DFT results

Task: estimate the r2SCAN meta-GGA result for an O atom (bonded to 1 In, 1 Ga and 1 Zn; 2.56 Å from the defect) at interstitial H (charge -1; as a hydroxyl; nearest metals Ga at 2.6 Å, In at 2.7 Å, In at 2.7 Å, In at 2.9 Å and Zn at 3.0 Å) in amorphous InGaZnO4 of low density (5.24 g/cm³) (remark: not checked against measurements; a learned potential made the glass; metals trap two of the electrons, and in HSE06 such forms are almost never as stable as charge +1; includes a lasting rearrangement of the glass; without the cell's charged background, about 0.2 eV higher per unit of positive charge; with the core hole its sign may differ).
Answer: initial-state contribution to the O 1s binding energy shift from the average over O atoms in the defect-free film 0.07 eV and initial-state O 1s core-level shift (CLS) from the same atom's binding energy in the pristine structure -0.18 eV